DFT results

compound & symmetry & functional & remark & mixing enthalpy with respect to C2/m BaZrAs2O8 and C2/m BaZrP2O8 [meV/atom] \\
\hline
As1 Ba1 O8 P1 Zr1 & #8 & MACE-MPA-0 (machine-learned potential) & doubtful: the cell and its end members may not have kept one structure & 2.853 \\